Formula  Space group  Functional  Theoretical band-gap energy [eV]
cubic CdZrF<sub>6</sub>  Fm-3m  HSE06  8.20